Calculated properties

| crystal | space group | functional | result |
|---|---|---|---|
| Sr$_2$CaZn$_2$ | No. 139 | r2SCAN | shear modulus G 15 GPa; Young's modulus 37 GPa |
| Cu2HgSnTe4 | Pnma, orthorhombic | r2SCAN+rVV10 | bulk modulus 30 GPa |